Simulation summary

Si(CH3)2(OC(CH3)(CHC(CH3)(O))) adsorbed on Co(0001)
functional: rev-vdW-DF2
d_min(C–Co), adsorbate C to surface Co: 2.00 Å
d_min(O–Co), adsorbate O to surface Co: 2.01 Å
d_min(Si–Co), adsorbate Si to surface Co: 2.27 Å
longest C-C bond length in the adsorbate: 1.51 Å
longest C–O bond in the adsorbed species: 1.38 Å
O–Si bond distance in the adsorbate: 1.78 Å